C₂₄H₃₀N₄O₆P₂ [P1̄]
functional: r2SCAN+rVV10
electron density of states mass: 8.2 m_e
effective density of conduction states at 300 K: 5.9e+20 per cm³
distance to the next conduction band: 0.38 eV
hole mass: 30 m_e
hole density of states mass: 14 m_e
effective density of valence states at 300 K: 1.3e+21 per cm³

K3Os(SO2)(CN)4·H2O [P-1]
functional: r2SCAN+rVV10
electron density of states mass: 16 m_e
effective density of conduction states at 300 K: 1.7e+21 per cm³
distance to the next conduction band: 1.28 eV
hole density of states mass: 17 m_e
effective density of valence states at 300 K: 1.8e+21 per cm³
distance to the next valence band: 0.25 eV

barium molybdenum oxide Ba₂Mo₃O₁₀ [C2/m]
functional: r2SCAN+U
electron density of states mass: 5.8 m_e
effective density of conduction states at 300 K: 3.5e+20 per cm³
distance to the next conduction band of its spin: 0.09 eV
hole mass: 2.4 m_e
hole density of states mass: 6.1 m_e
effective density of valence states at 300 K: 3.8e+20 per cm³

cesium barium neptunium selenide Cs₂BaNpSe₄ [P2/m]
functional: r2SCAN+rVV10
electron density of states mass: 6.2 m_e
effective density of conduction states at 300 K: 3.8e+20 per cm³
distance to the next conduction band of its spin: 0.00 eV
distance to the conduction bottom of the other spin: 1.06 eV
hole mass: 1.4 m_e
hole density of states mass: 0.95 m_e

ZnPuF6·3H2O [C2/c]
functional: r2SCAN
electron density of states mass: 21 m_e
effective density of conduction states at 300 K: 2.4e+21 per cm³
distance to the next conduction band of its spin: 0.00 eV
distance to the conduction bottom of the other spin: 0.97 eV
hole mass: 23 m_e
hole density of states mass: 11 m_e

potassium bismuth plutonium oxide K₃BiPu₂O₉ [Cm]
functional: r2SCAN
electron density of states mass: 9.5 m_e
effective density of conduction states at 300 K: 7.4e+20 per cm³
distance to the next conduction band of its spin: 0.00 eV
hole mass: 32 m_e
hole density of states mass: 16 m_e
effective density of valence states at 300 K: 1.6e+21 per cm³

Cu₃Co₃Te₂O₁₆ [P1]
functional: r2SCAN+U
electron density of states mass: 3.8 m_e
effective density of conduction states at 300 K: 1.9e+20 per cm³
distance to the next conduction band of its spin: 0.02 eV
hole mass: 2.5 m_e
hole density of states mass: 3.4 m_e
effective density of valence states at 300 K: 1.6e+20 per cm³

ZnTiF₆·6H₂O [R3̄]
functional: r2SCAN+rVV10
electron density of states mass: 36 m_e
effective density of conduction states at 300 K: 5.3e+21 per cm³
distance to the next conduction band: 0.01 eV
hole mass: 9.3 m_e
hole density of states mass: 17 m_e
effective density of valence states at 300 K: 1.7e+21 per cm³

LiDyP4O12 [C2/c]
functional: r2SCAN
electron density of states mass: 0.53 m_e
effective density of conduction states at 300 K: 9.7e+18 per cm³
distance to the next conduction band: 0.62 eV
hole mass: 20 m_e
hole density of states mass: 15 m_e
effective density of valence states at 300 K: 1.4e+21 per cm³

UO2(HSO4)2 [P21/c]
functional: r2SCAN
electron density of states mass: 34 m_e
effective density of conduction states at 300 K: 5e+21 per cm³
distance to the next conduction band: 0.00 eV
hole mass: 21 m_e
hole density of states mass: 15 m_e
effective density of valence states at 300 K: 1.5e+21 per cm³

cesium rubidium silver fluoride Cs₂RbAgF₆ [Fm3̄m]
functional: r2SCAN
electron density of states mass: 34 m_e
effective density of conduction states at 300 K: 4.9e+21 per cm³
distance to the next conduction band of its spin: 0.00 eV
hole density of states mass: 38 m_e
effective density of valence states at 300 K: 5.9e+21 per cm³
distance to the next valence band of its spin: 0.00 eV

C₇H₇BrN₂O [P2₁]
functional: r2SCAN+rVV10
electron density of states mass: 4.4 m_e
effective density of conduction states at 300 K: 2.3e+20 per cm³
distance to the next conduction band: 0.00 eV
hole mass: 3.3 m_e
hole density of states mass: 4.6 m_e
effective density of valence states at 300 K: 2.5e+20 per cm³

C₂₈H₃₂O₄S₂ [P1̄]
functional: r2SCAN+rVV10
electron density of states mass: 5.0 m_e
effective density of conduction states at 300 K: 2.8e+20 per cm³
distance to the next conduction band: 0.76 eV
hole mass: 1.4 m_e
hole density of states mass: 2.9 m_e
effective density of valence states at 300 K: 1.2e+20 per cm³

C₁₀H₁₄Cl₂N₄OZn [P1̄]
functional: r2SCAN+rVV10
electron density of states mass: 9.5 m_e
effective density of conduction states at 300 K: 7.4e+20 per cm³
distance to the next conduction band: 0.01 eV
hole mass: 19 m_e
hole density of states mass: 17 m_e
effective density of valence states at 300 K: 1.7e+21 per cm³

potassium sodium scandium bromide K₂NaScBr₆ [P2₁/c]
functional: r2SCAN+rVV10
electron density of states mass: 9.9 m_e
effective density of conduction states at 300 K: 7.8e+20 per cm³
distance to the next conduction band: 0.00 eV
hole mass: 12 m_e
hole density of states mass: 15 m_e
effective density of valence states at 300 K: 1.4e+21 per cm³

potassium sodium copper fluoride KNa₂CuF₆ [P2₁/c]
functional: r2SCAN
electron density of states mass: 28 m_e
effective density of conduction states at 300 K: 3.8e+21 per cm³
distance to the next conduction band of its spin: 0.00 eV
distance to the conduction bottom of the other spin: 4.51 eV
hole mass: 8.8 m_e
hole density of states mass: 12 m_e

Ba2Pt3O8 [R-3m]
functional: r2SCAN
electron density of states mass: 8.6 m_e
effective density of conduction states at 300 K: 6.3e+20 per cm³
distance to the next conduction band: 0.48 eV
hole mass: 1.6 m_e
hole density of states mass: 1.7 m_e
effective density of valence states at 300 K: 5.5e+19 per cm³

cesium rubidium ruthenium fluoride Cs₂RbRuF₆ [Fm3̄m]
functional: r2SCAN
electron density of states mass: 6.7 m_e
effective density of conduction states at 300 K: 4.3e+20 per cm³
distance to the next conduction band of its spin: 1.75 eV
distance to the conduction bottom of the other spin: 1.61 eV
hole mass: 31 m_e
hole density of states mass: 23 m_e

cesium rubidium protactinium oxide CsRb₂PaO₄ [C2/m]
functional: r2SCAN
electron density of states mass: 1.6 m_e
effective density of conduction states at 300 K: 5.2e+19 per cm³
distance to the next conduction band: 0.12 eV
hole mass: 4.1 m_e
hole density of states mass: 5.7 m_e
effective density of valence states at 300 K: 3.4e+20 per cm³

C24H32O5 [P1]
functional: r2SCAN+rVV10
electron density of states mass: 6.8 m_e
effective density of conduction states at 300 K: 4.5e+20 per cm³
distance to the next conduction band: 0.53 eV
hole mass: 24 m_e
hole density of states mass: 11 m_e
effective density of valence states at 300 K: 9.1e+20 per cm³

FeV(PO₄)₂F₂ [P1̄]
functional: r2SCAN+U
electron density of states mass: 4.8 m_e
effective density of conduction states at 300 K: 2.6e+20 per cm³
distance to the next conduction band of its spin: 0.01 eV
hole mass: 3.6 m_e
hole density of states mass: 7.2 m_e
effective density of valence states at 300 K: 4.8e+20 per cm³

europium gadolinium vanadium oxide EuGdV₂O₈ [I4̄m2]
functional: r2SCAN
electron density of states mass: 13 m_e
effective density of conduction states at 300 K: 1.2e+21 per cm³
distance to the next conduction band of its spin: 2.57 eV
distance to the conduction bottom of the other spin: 0.03 eV
hole mass: 14 m_e
hole density of states mass: 16 m_e

Ca2AuBi [Fm-3m]
functional: r2SCAN+rVV10
electron density of states mass: 0.57 m_e
effective density of conduction states at 300 K: 1.1e+19 per cm³
distance to the next conduction band: 0.19 eV
hole mass: 0.088 m_e
hole density of states mass: 0.32 m_e
effective density of valence states at 300 K: 4.5e+18 per cm³

Ba₃SeO₆ [R3̄]
functional: r2SCAN
electron density of states mass: 1.3 m_e
effective density of conduction states at 300 K: 3.7e+19 per cm³
distance to the next conduction band: 2.19 eV
hole mass: 6.5 m_e
hole density of states mass: 20 m_e
effective density of valence states at 300 K: 2.2e+21 per cm³

sodium cadmium silicide Na₆CdSi₂ [C2/m]
functional: r2SCAN
electron density of states mass: 1.2 m_e
effective density of conduction states at 300 K: 3.3e+19 per cm³
distance to the next conduction band: 0.46 eV
hole mass: 0.54 m_e
hole density of states mass: 1.3 m_e
effective density of valence states at 300 K: 3.8e+19 per cm³

AgAl(SeO₄)₂ [C2/m]
functional: r2SCAN
electron density of states mass: 0.47 m_e
effective density of conduction states at 300 K: 8.2e+18 per cm³
distance to the next conduction band: 1.47 eV
hole mass: 6.6 m_e
hole density of states mass: 12 m_e
effective density of valence states at 300 K: 1.1e+21 per cm³

barium manganese fluoride BaMnF₅ [P2₁2₁2₁]
functional: r2SCAN+U
electron density of states mass: 15 m_e
effective density of conduction states at 300 K: 1.5e+21 per cm³
distance to the next conduction band of its spin: 0.00 eV
distance to the conduction bottom of the other spin: 1.92 eV
hole mass: 5.1 m_e
hole density of states mass: 2.8 m_e

Na₂SrMnV₂O₈ [P2₁/c]
functional: r2SCAN+U
electron density of states mass: 10 m_e
effective density of conduction states at 300 K: 8.3e+20 per cm³
distance to the next conduction band of its spin: 0.00 eV
distance to the conduction bottom of the other spin: 0.02 eV
hole mass: 5.5 m_e
hole density of states mass: 3.2 m_e

lanthanum titanium vanadium nitride La₂TiVN₅ [Cmc2₁]
functional: r2SCAN
electron density of states mass: 0.86 m_e
effective density of conduction states at 300 K: 2e+19 per cm³
distance to the next conduction band: 0.60 eV
hole mass: 0.95 m_e
hole density of states mass: 0.91 m_e
effective density of valence states at 300 K: 2.2e+19 per cm³

C20H20Cl4CuN14 [P-1]
functional: r2SCAN+rVV10
electron density of states mass: 11 m_e
effective density of conduction states at 300 K: 9e+20 per cm³
distance to the next conduction band of its spin: 0.01 eV
distance to the conduction bottom of the other spin: 0.00 eV
hole mass: 18 m_e
hole density of states mass: 7.6 m_e

C8H3B2Br4MnO3 [P-1]
functional: r2SCAN+rVV10
electron density of states mass: 5.9 m_e
effective density of conduction states at 300 K: 3.6e+20 per cm³
distance to the next conduction band: 0.07 eV
hole mass: 45 m_e
hole density of states mass: 15 m_e
effective density of valence states at 300 K: 1.5e+21 per cm³

strontium beryllium uranium nitride SrBeUN₃ [P2₁/m]
functional: r2SCAN
electron density of states mass: 4.4 m_e
effective density of conduction states at 300 K: 2.4e+20 per cm³
distance to the next conduction band of its spin: 0.01 eV
hole mass: 47 m_e
hole density of states mass: 19 m_e
effective density of valence states at 300 K: 2.1e+21 per cm³